First-principles data

Calculations on TiNbIr$_{2}$ (space group P4/mmm) with r2SCAN (remark: the magnetic order is undecided) yield a largest atomic moment of 0.24 μB, a magnetisation of 0.00 T, a size of the spin polarisation at Fermi level of 0.00 % and a lead of parallel spins over the best other order of -2 meV per magnetic atom.

Calculations on LaSn$_{5}$ (space group Pmma) with r2SCAN+rVV10 yield a net magnetic moment of 0.00 μB/atom.

Calculations on a Na interstitial defect (Na$_{\mathrm{i}}$) in chalcopyrite copper indium diselenide (space group I$\bar{4}$2d) with a hydrogen-like model (on r2SCAN's band mass) (remark: a hydrogen-like estimate) yield a defect's donor level, below the conduction-band bottom of 0.00 eV and a defect's deepest level, from the nearer band edge of 0.00 eV.

With r2SCAN+rVV10, we obtain for Ca(SCN)$_{2}$ (calcium thiocyanate) (space group C2/c) a density of 2.21 g/cm³, an energy above competing phases of 186 meV/atom and a cohesive energy of 5.30 eV/atom.

Calculations on a (121)-oriented Hf$_{3}$Ni$_{4}$As$_{4}$ surface (space group Immm) (without spin polarization) with r2SCAN yield a surface energy of 0.88 J/m2.

With HSE06+D3, we obtain for Hf$_{3}$Ni$_{3}$Sb$_{4}$ (space group I$\bar{4}$3d) a formation energy of -0.82 eV/atom.

With r2SCAN+rVV10, we obtain for Ag$_{2}$BeSiSe$_{4}$ (space group I$\bar{4}$) a net magnetic moment of 0.00 μB/atom.

With r2SCAN, we obtain for Lu$_{17}$PtAl$_{6}$O$_{36}$ (space group P1) a formation energy of -3.54 eV/atom.

Calculations on GaOsO$_{4}$ (space group I4$_{1}$md) with r2SCAN yield a largest atomic moment of 1.18 μB, a magnetisation of 0.00 T, a size of the spin polarisation at Fermi level of 0.00 % and a lead of parallel spins over the best other order of -141 meV per magnetic atom.

With r2SCAN+U, we obtain for ZnNiO$_{2}$ (space group R$\bar{3}$m) a formation energy of -1.41 eV/atom.

With r2SCAN+rVV10, we obtain for the (010) surface of LaC2IO6 (space group C2/c) a surface energy of 0.71 J/m2.

Calculations on ScFeCo$_{2}$ (space group R$\bar{3}$m) with r2SCAN yield a volume of 13.6 Å³/atom.

With DD-RSH-CAM with spin-orbit coupling, we obtain for Na4BaTi2Si10B2O30 (space group P-1) a calculated band gap of 8.31 eV.

Calculations on a (001)-oriented Co$_{2}$RuSn$_{2}$ surface (space group Pmma) with r2SCAN yield an adsorption energy of H2O by r2SCAN of -0.35 eV, an adsorption energy of NH3 by r2SCAN of -0.60 eV and an adsorption energy of H2O less that of NH3 by r2SCAN of 0.248 eV.

Calculations on CsAgZrTe3 (space group P21/m) with r2SCAN+rVV10 yield a formation energy of -0.97 eV/atom.

With r2SCAN, we obtain for a neutral Se vacancy (V$_{\mathrm{Se}}$) in chalcopyrite copper gallium diselenide (Se-rich conditions) a formation energy of 2.89 eV.

With r2SCAN, we obtain for chalcopyrite BeSiAs$_{2}$ (space group I$\bar{4}$2d) an electronic permittivity by r2SCAN of 9.62.

With r2SCAN+rVV10, we obtain for stannite Cu$_{2}$BeSnSe$_{4}$ (space group I$\bar{4}$2m) an elongation of the equilibrium shape of 1, a flatness of the equilibrium shape of 1.07, a share of the equilibrium shape on its main form of face of 34 %, a mean surface energy of the equilibrium shape of 0.58 J/m², a formation energy of a 5 nm particle of -0.369 eV per atom and a sphericity of the equilibrium shape of 0.96.

With LDA, we obtain for TaMoN (space group P4/nmm) a bulk modulus of 345 GPa.

Calculations on wolframite-type ScNbO4 (space group P2/c) with r2SCAN yield an electronic permittivity by r2SCAN of 4.99.

Calculations on Ag$_{2}$CdGeS$_{4}$ (space group I$\bar{4}$) with r2SCAN+rVV10 yield a net magnetic moment of 0.00 μB/atom.

With r2SCAN+rVV10, with faces that a learned potential relaxed and DFT didn't, we obtain for Zn$_{3}$In$_{2}$Se$_{6}$ (space group Cm) a formation energy of a 5 nm particle, from slabs that a learned potential relaxed and DFT didn't of -0.620 eV per atom.

With r2SCANh, we obtain for Mg$_{24}$CdZn$_{7}$S$_{32}$ (space group P$\bar{4}$3m) a calculated band gap of 4.16 eV.

With r2SCAN+rVV10, we obtain for a neutral Te vacancy (V$_{\mathrm{Te}}$) in La$_{2}$InTe (space group Cmcm) (Te-rich conditions) a formation energy of 4.77 eV.